Ag2Al3CuMoW (P4mm), (1+1) SL / EAM (force field) / Voigt–Reuss–Hill shear modulus 33.11 GPa / aggregate Young's modulus Y (VRH) 89.05 GPa / elastic modulus C11 120.1 GPa / elastic modulus C12 91.56 GPa / elastic modulus C13 80.54 GPa / elastic modulus C33 116.6 GPa